Calculated properties

| compound | space group | system | functional | remark | result |
|---|---|---|---|---|---|
| RuSiTi | Pnma | substitutional Sb impurity at the Si site, 25% Sb | HISS | - | density of states within about 0.4 eV of the Fermi level 0.312 states/eV per atom |
| GeRhTe<sub>3</sub> | R-3 | two-dimensional crystal, 1 layer | HSE06+D3 | - | cleavage energy 0.3 J/m² |
| V8Mo3 | C2/m | - | PBEsol | - | lowest optical phonon at the zone centre (negative if imaginary) 166.8 cm⁻¹ |
| InO<sub>3</sub>Ta(0 1 0) surface | C2/m | 8.3 Å film | PBEsol | - | ionization potential 4.6 eV |
| Hf<sub>2</sub>Si | I4/mcm | - | AM05 | - | density of states within about 0.4 eV of the Fermi level 0.482 states/eV per atom |
| S<sub>7</sub>SeSn<sub>3</sub>Ti | Pm | two-dimensional crystal, 1 layer | r2SCAN+D3(BJ) | - | energy of formation -0.7 eV per atom |
| MnFe2C | P21/c | - | MACE-MPA-0 (machine-learned potential) | - | shear modulus (Hill average) 110.4 GPa; Young's modulus (Hill average) 263.9 GPa; highest zone-centre vibration of the computed cell 557.2 cm⁻¹; energy of mixing from Mn3C and Fe3C in the Pnma structure -0.835 meV/atom; Poisson's ratio (Hill average) 0.195; longitudinal speed of sound in a polycrystal 5.950 km/s |
| monoclinic NiO<sub>4</sub>W(1 1 0) surface | - | 10.6 Å film | PBEsol | not the ground state | net moment 0.3 μB per atom |
| MgZrZn2 | - | (110) film, about 12 Å thick | HSE12s | - | calculated band gap 0.0 eV |
| O<sub>3</sub>PbSn(1 1 0) surface | C2/m | 12.7 Å film | HSE06 | - | ionization potential 6.0 eV |
| Cu<sub>3</sub>NPd | Pm-3m | substitutional S impurity at the N site, 1 in 8 | MS1 | - | density of states within about 0.4 eV of the Fermi level 0.167 states/eV per atom |
| CuNiZr<sub>4</sub> | I422 | substitutional Hf impurity at the Zr site, 1 in 16 | HSE06 | doubtful: the cells may differ in a second way, such as a distortion that only some of them made, so their differences needn't come from the stated change | substitution energy 0.0 eV |
| NiSnO3 | R-3 | (0001) surface, 9.2 Å film | SOGGA | - | electron affinity 4.8 eV |
| In<sub>2</sub>S<sub>2</sub>Se<sub>2</sub>Zn | P1 | substitutional As impurity at the S site (site 2 of 2), 1 in 10 | r2SCAN+D3(BJ)-ATM | doubtful: it includes the strain energy of another functional's geometry | substitution energy 2.1 eV |
| AlNbRhRu | - | (110)-oriented film, about 8 Å thick | HSE06 | - | calculated band gap 0.0 eV |
| AuPt<sub>2</sub>Sr<sub>4</sub> | R-3m | - | PET-OMat-S (machine-learned potential) | - | shear modulus (Hill average) 17.56 GPa; Young's modulus (Hill average) 45.64 GPa; elastic constant C11 60.07 GPa; elastic constant C12 27.57 GPa; elastic constant C13 27.30 GPa; elastic constant C33 56.65 GPa |
| Br<sub>6</sub>KPb<sub>2</sub>Tl | R3 | substitutional Sb impurity at the Pb site (site 1 of 2), 1 in 6 | PBEsol | doubtful: the moment doesn't fit the electron count, so bands are partly filled on this k-mesh | net spin moment of the cell 0.556 μB; largest spin moment on one atom 0.183 μB |
| Pd | Cmcm | - | r²SCAN | - | density of states within about 0.4 eV of the Fermi level 1.782 states/eV per atom |
| MgZn5S2Se4 | Cm | neutral Mg-on-Zn antisite (site 5 of 5), 24-atom cell, from the pure elements | vdW-DF2 | doubtful: it includes the strain energy of another functional's geometry | defect formation energy -1.2 eV |
| Ge<sub>2</sub>Ta | P3<sub>2</sub>12 | substitutional Bi impurity at the Ge site, 1 in 18 | BLYP | doubtful: it includes the strain energy of another functional's geometry | substitution energy 2.0 eV |
| Ag<sub>2</sub>Au<sub>4</sub>Pd<sub>5</sub>(1 0 0) surface | P-1 | 14.3 Å film | r2SCAN+SOC | - | work function 5.0 eV |
| CoO<sub>4</sub>SnZn | Imma | - | HSE06 | - | largest spin moment on one atom 2.676 μB |
| 1T-CrTe<sub>2</sub> | P-3m1 | - | LDA | - | density of states within about 0.2 eV of the Fermi level 0.545 states/eV per atom; mean Fermi velocity 4.837 10⁵ m/s; spin polarisation near the Fermi level 53.07 %; largest spin moment on one atom 2.447 μB |
| CsKLu<sub>2</sub>OP<sub>2</sub> | I4mm | - | PBEsol | - | calculated band gap 0.0 eV |
| hexagonal Fe<sub>3</sub>Sn | - | substitutional Pt impurity at the Sn site, 1 in 6 | MN15-L | doubtful | net spin moment of the cell 50.73 μB |
| AlAsIn<sub>2</sub>Sb<sub>2</sub> | P3m1 | substitutional Si impurity at the Al site (next to 4 Sb), 25% Si | PBE0 | doubtful: the moment doesn't fit the electron count, so bands are partly filled on this k-mesh | calculated gap between filled and empty levels 0.000 eV; net spin moment of the cell 0.778 μB; largest spin moment on one atom 0.155 μB |
| CaHfO<sub>3</sub>(0001) surface | R-3 | 10.1 Å film | r2SCAN+D3(BJ) | - | electron affinity 0.4 eV |
| ordered PbSnSe<sub>0.5</sub>Te<sub>1.5</sub>(1 0 0) surface | C2/m | 21.8 Å film | r²SCAN | - | surface energy 0.4 J/m² |
| ordered Sn<sub>0.5</sub>Ge<sub>0.25</sub>Si<sub>0.25</sub>(0 0 1) surface | P2<sub>1</sub>/m | 14.0 Å film, hydrogen-capped | PBEsol+D3(BJ) | - | calculated band gap 0.4 eV |
| ordered Cd<sub>0.5</sub>Hg<sub>0.5</sub>S<sub>0.25</sub>Te<sub>0.75</sub>(0 1 0) surface | Cm | 4.5 Å film | r²SCAN | - | calculated band gap 1.9 eV |
| LiAgCuTaTe4 | P222 | - | PBEsol | - | mean electron mass 0.92 electron masses |
| Ir<sub>4</sub>PbSn<sub>3</sub> | Imm2 | - | PBEsol | - | energy of formation -0.1 eV per atom |